DFT results

crystal	symmetry	case	functional	energy of the lowest unoccupied d state above the CBM (G0W0 from r2SCAN) [eV]
NiTeO4	P21/c	start: r²SCAN	spin-polarised G0W0 from r²SCAN	1.65
rhombohedral LiRuF6	R-3, #148	start: r²SCAN	spin-polarised G0W0 from r²SCAN	0.00
NiO	Fm-3m	start: r²SCAN	spin-polarised G0W0 from r²SCAN	0.23
tetragonal Sr2CuTeO6	I4/m, #87	start: r²SCAN	spin-polarised G0W0 from r²SCAN	0.00
rhombohedral NiGeO3	R-3, #148	start: r²SCAN	spin-polarised G0W0 from r²SCAN	0.82